| Compound | Case | Functional | Remark | Maximum total electron-impact ionization cross section [Å²] | Electron kinetic energy at the ionisation cross-section peak (E_peak) [eV] |
|---|---|---|---|---|---|
| gaseous RuBr2(CO)4 | name: dibromotetracarbonylruthenium | binary-encounter-Bethe (BEB) theory on Hartree-Fock orbitals with an ωB97M-V threshold | not checked against measurements; Hartree-Fock's electronic state may differ from DFT's | 21.8 | 80 |